Calculated properties

Within GGA-PBEsol, HfO2 with the monoclinic P21/c structure, In acceptors on 6.25% of the cation sublattice, O-site vacancies (1.56%) providing charge compensation (on a (111) polar-phase template at 0% epitaxial strain, in its own energetically favored orientation, one Hf30In2O63 quasirandom configuration) (remark: not checked against measurements) is found to have a calculated band gap (counting any defect levels) of 3.5 eV. Within HSE, Mg-Hf co-doped wurtzite GaN with 8.33% Mg and 8.33% Hf on the cation sites (cell and ions relaxed to zero stress, single Ga40Mg4Hf4N48 SQS cell) (remark: this method missed its lab check) is found to have a calculated band gap (counting any defect levels) of 3.1 eV. ZrO2 with the monoclinic P21/c structure, Bi acceptors on 18.8% of the cation sublattice, O-site vacancies (4.69%) providing charge compensation (cell and ions relaxed to zero stress, single Zr26Bi6O61 SQS cell) was studied in HSE06 on r2SCAN+rVV10 geometries (remark: not checked against measurements), where its calculated band gap (counting any defect levels) equals 3.2 eV. Within HSE06 on r2SCAN+rVV10 geometries, wurtzite GaN with 12.5% Zn on the cation sublattice compensated by V_N on 4.17% of N sites (σ = 0, Ga42Zn6N46 SQS (one configuration), homogeneous P reversal, wurtzite → h-BN-like → inverted wurtzite) is found to have a calculated band gap (at the transition state) of 1.2 eV. Within r²SCAN, t-phase (P42/nmc) HfO2 with Si dopants on 3.12% of cation sites and non-charge-compensating vacancies on 1.56% of O sites (cell and ions relaxed to zero stress, single Hf31SiO63 SQS cell) (remark: not checked against measurements; the tetragonal cell has distorted in this method) is found to have a calculated band gap (counting any defect levels) of 1.9 eV. orthorhombic antipolar Hf0.5Zr0.5O2 (space group No. 61, Pbca) containing carbon on 12.5% of its cation sites (cell and ions relaxed to zero stress, single Hf14Zr14C4O64 SQS cell) was studied in HSE06 on r2SCAN+rVV10 geometries (remark: not checked against measurements), where its calculated band gap (counting any defect levels) equals 4.8 eV. Within optB86b-vdW, 1L H-MoSTe (S-Mo-Te, S side down) on 1L WSe2 in the AbA CaC configuration (sites labeled bottom to top, uppercase for anions and lowercase for cations, strained to the same lattice parameter) (remark: not checked against measurements) is found to have a calculated band gap of 0.3 eV. wurtzite AlN with Ca on 18.8% of the cation sites and compensating vacancies on 6.25% of the N sites (stress-free, one quasi-random Al39Ca9N45 cell) was studied in LDA (remark: the same calculation in HSE06 missed its lab check), where its calculated band gap (counting any defect levels) equals 0.8 eV.